Computed values

CdTe (cadmium telluride), Ag–H defect pair (Ag_Cd–H_i), charge 0, atom: Te with 1 Ag at 2.72 Å and 3 Cd at 2.81 to 2.82 Å, 2.7 Å from the defect by HSE06 ΔSCF on r2SCAN geometries (remark: such values missed their lab check, which had only other elements) → Te 3d core-level shift relative to the perfect crystal -0.17 eV